Relaxed structures from a DFT study of a free-standing (001) film of 6 cation layers cut from polar orthorhombic (Pca21) ZrO2; polar axis c, 1×2 cell, with 3 × (F⁻ added on the positive face and O replaced by F on the negative face) per 53 Å² cell

They can include metastable forms, forms that only their symmetry keeps from distorting, and reference structures, such as a clean host or a free molecule. Many lattices were held, and may come from another functional. Learned potentials proposed many of the starting structures, and made any amorphous part.

A film (6 F, 45 O and 24 Zr atoms), relaxed in r2SCAN+rVV10:
75
Lattice="5.0622 0 0 0 10.5463 0 0 0 29.5" pbc="T T F"
F 2.059 9.271 7.019
O 1.742 6.315 7.195
F 1.901 1.483 7.263
O 4.828 3.54 7.769
F 4.795 8.578 7.941
Zr 2.862 7.622 8.161
O 4.244 0.59 8.295
Zr 3.428 2.383 8.466
Zr 0.732 5.161 8.477
Zr 0.981 10.393 8.454
O 4.086 6.153 8.772
O 2.279 3.92 9.425
O 2.364 9.147 9.556
O 1.897 1.245 9.725
O 1.774 6.676 9.734
O 0.086 9.799 10.385
O 4.295 2.087 10.454
O 0.09 4.638 10.556
Zr 3.317 5.501 10.755
Zr 3.421 0.182 10.852
Zr 1.096 2.851 10.993
Zr 1.032 8.11 11.103
O 4.255 7.241 11.289
O 2.622 4.018 12.103
O 2.499 9.33 12.145
O 2.137 1.399 12.238
O 2.031 6.552 12.286
O 4.546 0.649 12.821
O 0.278 3.371 12.919
O 0.31 8.593 13.101
Zr 3.534 7.732 13.335
Zr 3.603 2.444 13.403
Zr 1.251 10.413 13.549
Zr 1.258 5.082 13.61
O 4.481 5.968 13.794
O 2.693 3.87 14.714
O 2.83 9.185 14.71
O 2.341 1.257 14.8
O 2.244 6.643 14.861
O 4.767 1.978 15.286
O 0.451 9.801 15.444
O 0.493 4.579 15.602
Zr 3.748 5.468 15.877
Zr 3.788 0.198 15.97
Zr 1.421 2.784 16.097
Zr 1.489 8.151 16.179
O 4.718 7.208 16.387
O 3.089 4.036 17.304
O 2.889 9.353 17.288
O 2.551 1.435 17.391
O 2.484 6.558 17.479
O 5.013 0.749 17.658
O 0.679 3.466 18.002
O 0.68 8.704 18.162
Zr 3.981 7.746 18.443
Zr 4.047 2.44 18.522
Zr 1.542 10.506 18.699
Zr 1.819 5.018 18.797
O 0.04 6.074 19.046
O 3.253 9.185 19.805
O 3.162 3.755 19.924
O 2.881 1.146 19.968
O 0.362 1.629 19.982
O 2.818 6.613 20.15
O 0.788 9.699 20.614
O 0.875 4.266 20.79
Zr 1.767 2.512 21.125
Zr 4.453 5.574 21.063
Zr 4.185 0.119 21.279
Zr 2.006 8.241 21.259
O 0.405 7.086 21.781
F 3.289 1.809 22.348
F 0.688 1.217 22.426
O 3.168 9.38 22.392
F 3.303 4.822 22.481
